Simulation summary

At the PBEsol ΔSCF on r2SCAN+rVV10 geometries level, a surface Ru atom (bonded to O and 9 Ru, and to 2 C and Co of the adsorbate; 1.0 Å below the adsorbate-free surface's top heavy atom) beside reacted dicobalt hexacarbonyl tert-butylacetylene (split into C12H9Co2O6 (on O and Ru) and H (on Ru)) on Ru(0001), with a quarter layer of O in hcp hollows (2×2) (coverage 0.57 per nm²) (remark: its lab check passed, but had no case like this; other products may be lower) shows an EB(Ru 3d5/2) (EF = 0, calibrated to one experimental line) of 280.13 eV and a ΔBE(Ru 3d5/2) vs. the substrate peak of 0.14 eV.